DFT results

* hexagonal lanthanum(III) oxide (#164), chromium on the lanthanum site (Cr_La), charge 0, spin 3/2, about Cs symmetry, nucleus: La with 7 O at 2.37 to 2.77 Å, 3.89 Å from the atom with the most spin, mean of 2 alike: PBEsol on HSE06 geometries (remark: hardly checked against measurements for such a metal; the isotropic part lacks core polarization) isotropic HFCC for lanthanum-139 -2.02 MHz, axial component T of the ¹³⁹La A-tensor (A∥ = a_iso + 2T) 0.32 MHz